Compound, Symmetry, Method, Electron-phonon coupling constant
Cu2Si2Sr, I4/mmm, linear response in r2SCAN, 0.30